Computed values

Task: estimate the B2GP-PLYP-D3(BJ)//ωB97X-D3(BJ) result for the reaction MoCl5(OH)(g) + e⁻ → MoCl5⁺(g) + OH⁻(g) + e⁻ (remark: not checked against measurements).
Answer: reaction threshold energy from thermochemistry at 0 K 9.32 eV

Task: estimate the DFT-r2SCAN result for P on Hf's site in monoclinic HfO2 (P21/c) (charge -1).
Answer: Bader charge of one O atom 4.8 Å from the defect center -1.29 e

Task: estimate the r2SCAN+rVV10//rev-vdW-DF2 result for the reaction CH2C(O)CHN(CH2)CH2O* → CH2N(CH2)CHC(CH2)O* + O* on Cu(111) (remark: not checked against measurements).
Answer: energy change of the surface reaction, each species adsorbed on its own 0.41 eV

Q: What does PBEsol ΔSCF on r2SCAN+rVV10 geometries give for a surface O atom (bonded to H and Si, and to Zr of the adsorbate; level with the adsorbate-free surface's top heavy atom; one of 2 alike) beside intact adsorbed ZrCl4 on OH/H-terminated Si(100)-(2×1) (one of each per dimer, all OH on the same side of the dimer row) (adsorbed at an areal density of 0.85/nm²) (remark: its lab check passed, but had no case like this)?
A: The O 1s XPS peak position on a binding-energy scale zeroed at the adsorbate-free surface's vacuum level and calibrated with one measured line is 537.05 eV.

Q: What does PBEsol ΔSCF on r2SCAN+rVV10 geometries give for an F atom (bonded to C; one of 2 alike) of intact adsorbed CHF3 on amorphous Al2O3 bearing 7.2 fluorine atoms per square nanometer (adsorbed at an areal density of 0.90/nm²) (remark: not checked against measurements; one small patch, and a learned potential made the glass; the surface is metastable, as it has a lower form)?
A: The EB(F 1s) − EB(F 1s, F bonded to C in CHF3 gas) is 0.67 eV.

Task: estimate the r2SCAN-D4//ωB97X-D3(BJ) result for the gas-phase ion-pair formation e⁻ + SnMe3(dmp) → SnMe2(dmp)⁺ + CH3⁻ + e⁻ (dmp: 3-dimethylaminopropyl) (remark: not checked against measurements).
Answer: reaction threshold energy from thermochemistry at 0 K 7.29 eV

Q: What does DFT (LDA) give for AbA-BcB-CaC-AbA stacked 4-layer WSe2 (stacking written from the bottom layer up, anion sites capitalized) (remark: not checked against measurements)?
A: The valence-band maximum (VBM) vs. vacuum above the slab is -5.164 eV and the E_CBM w.r.t. the vacuum above the top surface is -4.167 eV.

Q: What does RPBE//rev-vdW-DF2 give for *SiCl3F → *SiCl3 + *F on CoSi2(111) (Si-terminated) (remark: not checked against measurements)?
A: The energy change of the surface reaction, each species adsorbed on its own is -0.16 eV.

Task: estimate the r2SCAN+rVV10 result for MoO2Cl2 adsorbed on a full inhibitor layer of acetylacetone (enol) (bound by Hacac → C5H7O2* + ½ H2; 3.4 per nm²) on bare TiN(100) surface (1.78 nm² of surface per supercell) (remark: not checked against measurements; the adsorbed precursor is ionized, so this holds only at about one per cell).
Answer: energy change on adsorption of the intact molecule (negative if bound) -1.09 eV

Q: What does HSE06 (partly with r2SCAN force constants) + T-matrix and Boltzmann transport give for Co on B's site in zinc-blende BP (F-43m) (charge +1, 1 unpaired electron, no free-carrier scattering, 1e20 defects/cm³) (remark: the same calculation in r2SCAN missed its lab check on dopants that give free carriers; leaves out scattering by the defect's spin or reorientation; rough, as its spin state depends on the k-points)?
A: The average phonon-defect relaxation rate 1/τ at 1.5 THz, mass mismatch only is 0.088 ns⁻¹, the average phonon-defect relaxation rate 1/τ at 2 THz, mass mismatch only is 0.30 ns⁻¹, the average phonon-defect relaxation rate 1/τ at 3 THz, mass mismatch only is 2.0 ns⁻¹, the average phonon-defect relaxation rate 1/τ at 4 THz, mass mismatch only is 10 ns⁻¹, the average phonon-defect relaxation rate 1/τ at 6 THz, mass mismatch only is 180 ns⁻¹ and the average phonon-defect relaxation rate 1/τ at 8 THz, mass mismatch only is 84 ns⁻¹.

Task: estimate the PBEsol on HSE06 geometries result for F on N's site next to a vacancy of Ga in wurtzite GaN (P63mc) (charge +1, spin 1, about Cs symmetry, nucleus: F with 3 Ga at 2.08 to 2.11 Å, part of the defect, 3.6 Å from the atom with the most spin) (remark: the ground state is unsure).
Answer: spin density integrated over the atom's Voronoi cell 0.001 electrons

Q: What does transition-state theory on rev-vdW-DF2//r2SCAN+rVV10 give for the reaction [C4H9O3P]H* + MoOCl4 → [C4H9O3P]MoOCl3* + HCl at a full inhibitor layer of butylphosphonic acid (bound by BuPO3H2 → PC4H10O3* + ½ H2; 5.9 per nm²), less one molecule per cell, on clean Mo(110) surface (A = 1.54 nm², P = 10 Pa) (remark: not checked against measurements; each molecule is taken to wait as the bound ion; from a constrained structure, not a true saddle; its electronic state is in doubt; the adsorbed precursor is ionized, so this holds only at about one per cell; the final products' energy is unknown; the reference layer relaxed to a lower form; with estimated vibrations)?
A: The log10 of the net turnover frequency in s⁻¹ at 250 °C, neglecting competing reactions is -21.0, the log10 of the net turnover frequency in s⁻¹ at 400 °C, neglecting competing reactions is -13.6 and the log10 of the net turnover frequency in s⁻¹ at 550 °C, neglecting competing reactions is -9.2.

Q: What does CCSD(T)//ωB97X-D3(BJ) give for the gas-phase dissociative electron attachment e⁻ + BCl2(NHMe) → BCl(NHMe)⁻ + Cl (remark: not checked against measurements)?
A: The reaction threshold energy from thermochemistry at 0 K is 4.41 eV.

Q: What does scalar-relativistic r2SCAN give for an isolated Ga⁰–Ge⁰ atom pair (lowest state identified, negative values mean the germanium end is negative)?
A: The dipole moment at a separation of 2 Å is -0.36 D and the dipole moment at a separation of 2.2 Å is -0.62 D.

Task: estimate the DD-PBE0 result for the V_O-2H complex in a-InGaZnO with In:Ga:Zn = 1:3:6 (remark: a learned potential made the glass; not checked against measurements).
Answer: standard deviation across sites of the minimum single-step activation energy for 2 M–H → M–H + OH (M = metal, q = 0) 0.43 eV and site-to-site standard deviation of the lowest H hopping barrier, metal-to-metal hops, q = 0 0.31 eV

Q: What does r2SCAN on r2SCAN+rVV10 geometries give for intact adsorbed MgCp2 on clean Ru(0001) surface (adsorbed at an areal density of 0.99/nm²) (remark: partly dissociated, with a bond stretched by over 18%)?
A: The post-adsorption work function φ is 3.46 eV.